Calculated properties

| compound | space group | theory | remark | mixing energy relative to Ir2BiO6 and Ir2YO6 in the P-31m structure [meV/atom] |
|---|---|---|---|---|
| Ir4YBiO12 | C2/m | HISS | doubtful: this method may have relaxed the cell to another structure than the given one | -2.784 |